Calculations on NbPd4(100) (I4/m, #87) (9.4 Å thick) with DFT-PBEsol yield a vacuum work function of 4.55 eV. Calculations on Cu2GaMn(110) (Fm-3m, #225) (4.1 Å thick) with DFT-PBEsol yield a vacuum work function of 4.56 eV. With DFT (LDA), we obtain for Pt4Ru5(001) (I4/mmm, #139) (3.8 Å thick) a vacuum work function of 5.47 eV. Calculations on CoFe2Ni3(10-10) (P-3m1, #164) (6.4 Å thick) with DFT-r2SCAN yield a vacuum work function of 4.53 eV. Calculations on Co6Cu(001) (C2/m, #12) (7.3 Å thick) with DFT-r2SCAN yield a vacuum work function of 4.50 eV. With DFT-PBEsol, we obtain for CCr2Sc2Si2(100) (C2/m, #12) (12.7 Å thick) a vacuum work function of 3.66 eV. Calculations on anticotunnite magnesium silicide(001) (4.0 Å thick) with optB86b-vdW yield a vacuum work function of 3.23 eV. With r2SCAN+rVV10+SOC, we obtain for AgPtScZn(110) (F-43m, #216) (9.0 Å thick) a vacuum work function of 4.17 eV. With rev-vdW-DF2, we obtain for GeNi3(100) (I4/mmm, #139) (3.6 Å thick) a vacuum work function of 4.96 eV. Calculations on the (100) surface of Mg6CuZn (I4/mmm) (6.6 Å film) with HISS yield a vacuum work function of 3.78 eV. Calculations on Pd5Sc4Y(101) (P4/mmm, #123) (13.0 Å thick) with r2SCAN+SOC yield a vacuum work function of 3.62 eV. Calculations on Rh2ScZr(110) (Fm-3m, #225) (11.4 Å thick) with DFT-PBEsol yield a vacuum work function of 4.06 eV. With DFT-r2SCAN, we obtain for a (0001) film of Cu2Sn3 (about 13 Å thick) a vacuum work function of 4.33 eV. Calculations on the (010) surface of Ti3TaW4 (Cmm2) (9.0 Å film) with r2SCAN+D3(BJ) yield a vacuum work function of 4.76 eV. Calculations on O3SiV(001) (C2/c, #15) (9.9 Å thick) with DFT-r2SCAN (remark: not the ground state) yield a vacuum work function of 4.04 eV. Calculations on a (11-20) surface slab of FeO2Pt (around 8 Å in thickness, indices relative to the ordered structure's axes, outermost Fe exchanged for Ni) with HSE03 (remark: doubtful: this k-mesh is coarse for a metal) yield a vacuum work function of 4.43 eV.